First-principles data

NiBiO4 (I41md), (110) surface, 4.7 Å film; DFT-r2SCAN; ionization potential 7.14 eV
monoclinic As₄BGa₂In (Cm), (010) slab, film thickness 9.8 Å; DFT-HSE06; ionization potential 5.29 eV